Crystal, System, Functional, Remark, Result
am-InGaZnO4, "O atom (bonded to 1 In and 3 Zn; 3.25 Å from the defect) at interstitial H (charge -1; as H on metal; nearest metals Ga at 1.7 Å, Zn at 1.7 Å, Zn at 2.8 Å, Ga at 3.1 Å and Zn at 3.2 Å)", LAK on r²SCAN geometries, such values missed their lab check; a learned potential made the glass; usually not the lowest form at this charge, quadrupole coupling C_Q of ¹⁷O 2.53 MHz
amorphous Ga2O3, "O atom (bonded to 3 Ga; 2.38 Å from the defect) at interstitial H (charge -1; as a hydroxyl; nearest metals Ga at 2.4 Å, Ga at 2.4 Å, Ga at 2.8 Å, Ga at 3.0 Å and Ga at 3.3 Å)", r2SCAN, "such values missed their lab check; a learned potential made the glass; metals trap two of the electrons, and in HSE06 such forms are almost never as stable as charge +1; includes a lasting rearrangement of the glass", quadrupole coupling C_Q of ¹⁷O 5.51 MHz; field-gradient asymmetry η 0.32
amorphous In-Ga-Zn oxide (In:Ga:Zn = 2:1:1), "O atom (bonded to 4 In; 3.35 Å from the defect) at an O vacancy (charge 0; the missing O was bonded to 1 In, 1 Ga and 1 Zn; nearest metals Zn at 1.5 Å, Ga at 1.7 Å, In at 2.1 Å, Ga at 2.9 Å and Zn at 3.5 Å)", r2SCAN, such values missed their lab check; a learned potential made the glass, quadrupole coupling C_Q of ¹⁷O -1.02 MHz; field-gradient asymmetry η 0.54
amorphous In-Ga-Zn oxide (In:Ga:Zn = 2:2:1), "O atom (bonded to 2 In and 1 Zn at 1.89 to 2.12 Å), defect-free, quenched sample 3", r2SCAN, such values missed their lab check; a learned potential made the glass, quadrupole coupling C_Q of ¹⁷O 5.00 MHz; field-gradient asymmetry η 0.42
amorphous In-Ga-Zn oxide (In:Ga:Zn = 4:2:3), "O atom (bonded to 2 In, 1 Ga and 1 Zn; 2.81 Å from the defect) at an O vacancy holding one H (charge -1; as H on metal; the missing O was bonded to 3 In; nearest metals In at 1.7 Å, In at 2.1 Å, In at 2.3 Å, Ga at 3.0 Å and Zn at 3.1 Å)", HSE06 on r²SCAN geometries, "such values missed their lab check; a learned potential made the glass; it may ionize in a larger cell; metals trap two of the electrons, and in HSE06 such forms are almost never as stable as charge +1", quadrupole coupling C_Q of ¹⁷O 2.81 MHz